Computed values

rVV10 run on ordered TiMoS₃.₅Te₀.₅ (P3m1), neutral Te_S (site 6 of 7), 36 atoms per supercell (remark: doubtful) finished: net magnetic moment of the simulation cell (spin only) = 0.001 μB
r2SCAN run on L12 Rh₃Nb(111) surface, film thickness 8.9 Å finished: work function Φ = 4.94 eV